Computed values

Compound, Symmetry, Case, Method, Mean Fermi velocity vF [×10⁵ m/s]
Hf3Ni7, #2, r2SCAN-optimized geometry with lattice parameters a < b < c, HSE06, 3.12
TiRuSi, #62, "r2SCAN-relaxed structure, b < a < c", LAK, 2.41